Calculations on tetragonal calcium manganese nickel phosphide CaMnNiP2 (space group I-4m2, no. 119) with r2SCAN (remark: doubtful: it relaxed to a cell whose proportions differ from the given one's by over 8%) yield a C33 of 81.70 GPa, a C44 of 36.71 GPa, a VRH Poisson's ratio of 0.255, a longitudinal wave velocity of the polycrystalline aggregate of 5.888 km/s, a S-wave velocity of the polycrystalline material of 3.378 km/s and a Debye temperature from elastic wave velocities of 449.2 K. With PBEsol, we obtain for tetragonal Sc4RuCo intermetallic (space group I422, no. 97) a C33 of 169.4 GPa, a C44 of 9.89 GPa, a VRH Poisson's ratio of 0.387, a longitudinal wave velocity of the polycrystalline aggregate of 5.071 km/s, a S-wave velocity of the polycrystalline material of 2.180 km/s and a Debye temperature from elastic wave velocities of 276.9 K. With PBEsol, we obtain for tetragonal Ta3Mo2Rh intermetallic (space group P4/mmm, no. 123) a C33 of 406.9 GPa, a C44 of 60.71 GPa, a VRH Poisson's ratio of 0.354, a longitudinal wave velocity of the polycrystalline aggregate of 4.964 km/s, a S-wave velocity of the polycrystalline material of 2.358 km/s and a Debye temperature from elastic wave velocities of 312.4 K. Calculations on rhombohedral scandium titanium nitride Sc5Ti3N8 (space group R-3m, no. 166) with PBEsol yield a C33 of 489.7 GPa, a C44 of 191.1 GPa and a VRH Poisson's ratio of 0.197. With PBEsol, we obtain for Zr2NbCN2 (space group P-3m1) a C33 of 464.0 GPa, a C44 of 209.9 GPa, a VRH Poisson's ratio of 0.241, a longitudinal wave velocity of the polycrystalline aggregate of 8.245 km/s, a S-wave velocity of the polycrystalline material of 4.819 km/s and a Debye temperature from elastic wave velocities of 702.2 K. With PBEsol, we obtain for rhombohedral titanium vanadium molybdenum carbide Ti2VMoC4 (space group R3m, no. 160) a C33 of 534.0 GPa, a C44 of 222.9 GPa, a VRH Poisson's ratio of 0.227, a longitudinal wave velocity of the polycrystalline aggregate of 9.598 km/s, a S-wave velocity of the polycrystalline material of 5.704 km/s and a Debye temperature from elastic wave velocities of 883.4 K. With PBEsol, we obtain for Sc4RhPt2Zn (space group R-3m) a C33 of 207.4 GPa, a C44 of 48.47 GPa, a VRH Poisson's ratio of 0.329, a longitudinal wave velocity of the polycrystalline aggregate of 4.742 km/s, a S-wave velocity of the polycrystalline material of 2.394 km/s and a Debye temperature from elastic wave velocities of 309.8 K. Calculations on CaCu2Ge (space group P63/mmc) with PBEsol yield a C33 of 88.52 GPa, a C44 of 21.33 GPa, a VRH Poisson's ratio of 0.264, a longitudinal wave velocity of the polycrystalline aggregate of 4.559 km/s, a S-wave velocity of the polycrystalline material of 2.583 km/s and a Debye temperature from elastic wave velocities of 326.2 K. With PBEsol, we obtain for tetragonal hafnium niobium nitride HfNb4N5 (space group I4/m, no. 87) a C33 of 773.6 GPa, a C44 of 92.31 GPa, a VRH Poisson's ratio of 0.298, a longitudinal wave velocity of the polycrystalline aggregate of 7.267 km/s, a S-wave velocity of the polycrystalline material of 3.897 km/s and a Debye temperature from elastic wave velocities of 586.9 K. With rVV10, we obtain for trigonal Pt5S3Se5Te2 (space group P3m1, no. 156) a C33 of 37.36 GPa, a C44 of 16.76 GPa and a VRH Poisson's ratio of 0.282. With rVV10, we obtain for Li2PdBr6 (space group P-31m) a C33 of 26.40 GPa, a C44 of 1.13 GPa and a VRH Poisson's ratio of 0.356. Calculations on tetragonal silver copper tin selenide Ag2CuSnSe4 (space group I-42m, no. 121) with PBEsol yield a C33 of 80.35 GPa, a C44 of 22.04 GPa, a VRH Poisson's ratio of 0.390, a longitudinal wave velocity of the polycrystalline aggregate of 3.653 km/s, a S-wave velocity of the polycrystalline material of 1.549 km/s and a Debye temperature from elastic wave velocities of 179.1 K. With PBEsol, we obtain for tetragonal titanium molybdenum nitride Ti2Mo2N3 (space group I4/mmm, no. 139) a C33 of 672.3 GPa, a C44 of 130.6 GPa, a VRH Poisson's ratio of 0.253, a longitudinal wave velocity of the polycrystalline aggregate of 8.573 km/s, a S-wave velocity of the polycrystalline material of 4.928 km/s and a Debye temperature from elastic wave velocities of 744.5 K. With PBEsol, we obtain for tetragonal LaIrGe2Si (space group I4mm, no. 107) a C33 of 190.0 GPa, a C44 of 60.26 GPa, a VRH Poisson's ratio of 0.284, a longitudinal wave velocity of the polycrystalline aggregate of 4.753 km/s, a S-wave velocity of the polycrystalline material of 2.609 km/s and a Debye temperature from elastic wave velocities of 324.9 K. Calculations on rhombohedral CaIr2RhAl4 intermetallic (space group R-3m, no. 166) with PBEsol yield a C33 of 93.94 GPa, a C44 of 64.93 GPa, a VRH Poisson's ratio of 0.228, a longitudinal wave velocity of the polycrystalline aggregate of 4.843 km/s, a S-wave velocity of the polycrystalline material of 2.876 km/s and a Debye temperature from elastic wave velocities of 373.2 K. Calculations on hexagonal Pd3Au3Ag intermetallic (space group P63/m, no. 176) with PBEsol yield a C33 of 273.8 GPa, a C44 of 34.06 GPa, a VRH Poisson's ratio of 0.379, a longitudinal wave velocity of the polycrystalline aggregate of 3.958 km/s, a S-wave velocity of the polycrystalline material of 1.749 km/s and a Debye temperature from elastic wave velocities of 233.7 K.